Computed values

Formula; Symmetry; Case; Functional; Median heat-carrier lifetime [ps]
monoclinic Cu3GeO10P2; P2_1/m; at 300 K; DFT-r2SCAN; 6.6